{"formula": "ZrNi4Ir", "sg": "F-43m", "xc": "r2SCAN meta-GGA", "DOS at E_F with SOC [per eV per atom]": 0.59, "cohesive energy with SOC [eV atom⁻¹]": 5.43}
{"formula": "NiC4O4·6H2O", "sg": "P2_1/c", "xc": "r2SCAN+U+rVV10", "V/N [Å^3/atom]": 8.3}
{"formula": "LaScMg6", "sg": "P4/mmm", "xc": "r2SCAN meta-GGA", "V/N [Å^3/atom]": 25.5}
{"formula": "BiAlCrO6", "sg": "P4_2nm", "xc": "r2SCAN meta-GGA", "bulk elastic modulus [GPa]": 209}
{"formula": "Sc4NiSi8", "sg": "Pmm2", "xc": "r2SCAN meta-GGA", "enthalpy of formation [eV atom⁻¹]": -0.58}
{"formula": "alpha-NbPt3", "xc": "r2SCAN meta-GGA", "ħω_p [eV]": 3.74, "v_F,rms [×10⁵ m/s]": 3.82, "ρ_0 × λ [×10⁻¹⁶ Ω m²]": 15.2, "lowest Drude plasma frequency [eV]": 2.77, "maximum Drude plasma frequency [eV]": 4.17, "product of resistivity and electron mean free path along the most favourable axis [×10⁻¹⁶ Ω m²]": 12.0}
{"formula": "Ca2PdCuP2", "sg": "P-6m2", "xc": "r2SCAN meta-GGA", "computed band-gap energy [eV]": 0.00}
{"formula": "La2Se3", "sg": "P2_1/m", "xc": "r2SCAN+rVV10", "DOS effective mass m_d* of the conduction band [m_0]": 0.60, "conduction band effective density of states N_c at 300 K [per cm³]": 1.2e+19, "CB1–CB2 separation [eV]": 0.68, "effective mass (holes) [m_0]": 0.96, "valence band DOS mass [m_0]": 2.0, "effective density of states in the valence band at 300 K [per cm³]": 7.1e+19}
{"formula": "C8H7ClN2", "sg": "C2/c", "xc": "r2SCAN meta-GGA", "r2SCAN E_g w/o SOC [eV]": 3.50}
{"formula": "La2Pd3CuP4", "sg": "P-4m2", "xc": "r2SCAN meta-GGA", "bulk elastic modulus [GPa]": 126}
{"formula": "Ba8SrSb6", "sg": "R-3", "xc": "r2SCAN+rVV10", "15 component of the elastic stiffness tensor in Voigt notation [GPa]": -3.9}
{"formula": "Cs2ScU3O12", "sg": "R-3m", "xc": "r2SCAN meta-GGA", "magnetic moment [μB per atom]": 0.00}
{"formula": "RbSrNpBr6", "sg": "P-31c", "xc": "r2SCAN+rVV10", "magnetic moment [μB per atom]": 0.44}
{"formula": "SrCoRuO5", "sg": "C2/c", "xc": "r2SCAN+U", "magnetic moment [μB per atom]": 0.12}
{"formula": "CaHfRuO6", "sg": "P-31c", "xc": "r2SCAN meta-GGA", "computed band-gap energy [eV]": 0.00}
{"formula": "Ca2Cu3AgGe4", "sg": "P-4m2", "xc": "r2SCAN meta-GGA", "spectral position of the reflectivity minimum [nm]": 450, "reflectivity at the dip [%]": 32}
{"formula": "Ru2NbIn", "sg": "P4/mmm", "xc": "r2SCAN meta-GGA", "mean Bader atomic volume of ruthenium [Å^3]": 18.2, "mean Bader atomic volume of niobium [Å^3]": 12.5, "mean Bader atomic volume of indium [Å^3]": 15.6}
{"formula": "MgZr2Zn2", "sg": "Cmmm", "xc": "r2SCAN meta-GGA", "real relative permittivity (n² − k²) at 633 nm": -4.1, "imaginary permittivity ε″ at 633 nm": 24}
{"formula": "Cs2CuMnI6", "sg": "I4/mmm", "xc": "r2SCAN+U+rVV10", "size of the spin moment per copper atom with spin-orbit interaction included [Bohr magnetons]": 0.27, "size of the spin moment per manganese atom with spin-orbit interaction included [Bohr magnetons]": 4.45, "total spin moment M_spin with spin–orbit coupling (SOC) [μB per formula unit]": 4.05}
{"formula": "ScNb2Rh9", "sg": "P4/mmm", "xc": "r2SCAN meta-GGA", "enthalpy of formation [eV atom⁻¹]": -0.60}
{"formula": "ordered Rb0.5Na2.5P", "sg": "Immm", "xc": "r2SCAN+rVV10 shifted to the HSE06 gap", "n (E ∥ a, λ = 589 nm)": 2.73, "index of refraction for b-polarized light (589 nm)": 2.61, "index of refraction along c at a wavelength of 589 nm": 3.12}
{"formula": "ScZrNi10", "sg": "Pmmm", "xc": "r2SCAN meta-GGA", "enthalpy of formation [eV atom⁻¹]": -0.27}
{"formula": "C9H16Cl2NO8Pr", "sg": "P-1", "xc": "r2SCAN+rVV10 shifted to the HSE06 gap", "long-wavelength limit of the optical refractive index n_∞": 1.68, "electronic part of the relative permittivity (ε_el)": 2.81, "RI at 589 nm": 1.70, "birefringence in the long-wavelength limit": 0.153, "optical anisotropy Δn (589 nm)": 0.169, "Abbe's number": 34}
{"formula": "CsCrP2Se5S2", "sg": "C2", "xc": "r2SCAN+rVV10", "mean net atomic charge of Cs from Bader analysis [e]": 0.84, "mean net atomic charge of Cr from Bader analysis [e]": 1.31, "mean net atomic charge of P from Bader analysis [e]": 0.84, "mean net atomic charge of Se from Bader analysis [e]": -0.43, "mean net atomic charge of S from Bader analysis [e]": -0.84}
{"formula": "MnAg4Au3", "sg": "C2/m", "xc": "r2SCAN meta-GGA", "ħω_p [eV]": 5.43, "v_F,rms [×10⁵ m/s]": 7.68, "ρ_0 × λ [×10⁻¹⁶ Ω m²]": 13.9, "lowest Drude plasma frequency [eV]": 4.87, "maximum Drude plasma frequency [eV]": 6.22, "product of resistivity and electron mean free path along the most favourable axis [×10⁻¹⁶ Ω m²]": 10.8}
{"formula": "BaICl", "sg": "Pnma", "xc": "r2SCAN+rVV10", "Ba 5p electron count per atom (filled states)": 6.0, "mean energy of the filled barium 5p states measured from the valence band edge [eV]": -11.68, "I 5p electron count per atom (filled states)": 5.7, "mean energy of the filled iodine 5p states measured from the valence band edge [eV]": -1.01, "Cl 3p electron count per atom (filled states)": 5.8, "mean energy of the filled chlorine 3p states measured from the valence band edge [eV]": -2.19}
{"formula": "CaLa2MnO6", "sg": "R-3", "xc": "r2SCAN+U", "computed band-gap energy [eV]": 3.06}
{"formula": "Ti12PtIn3", "sg": "P4/mmm", "xc": "r2SCAN meta-GGA", "ħω_p [eV]": 2.09, "v_F,rms [×10⁵ m/s]": 2.51, "ρ_0 × λ [×10⁻¹⁶ Ω m²]": 30.0, "lowest Drude plasma frequency [eV]": 1.37, "maximum Drude plasma frequency [eV]": 2.38, "product of resistivity and electron mean free path along the most favourable axis [×10⁻¹⁶ Ω m²]": 23.6}
{"formula": "Mn3Pt12Au", "sg": "P4/mmm", "xc": "r2SCAN meta-GGA", "V/N [Å^3/atom]": 15.2}
{"formula": "Ag4OF3", "sg": "C2/m", "xc": "r2SCAN meta-GGA", "silver 4d density of states at the Fermi energy per eV per silver atom": 0.33, "oxygen 2p density of states at the Fermi energy per eV per oxygen atom": 0.90, "fluorine 2p density of states at the Fermi energy per eV per fluorine atom": 0.093}
{"formula": "Ca2MgIr3Ge4", "sg": "P-4m2", "xc": "r2SCAN meta-GGA", "calcium 3d density of states at the Fermi energy per eV per calcium atom": 0.42, "iridium 5d density of states at the Fermi energy per eV per iridium atom": 0.64, "germanium 4s density of states at the Fermi energy per eV per germanium atom": 0.034, "germanium 4p density of states at the Fermi energy per eV per germanium atom": 0.49}
{"formula": "PbCrPuO6", "sg": "P-31c", "xc": "r2SCAN meta-GGA", "V/N [Å^3/atom]": 14.4}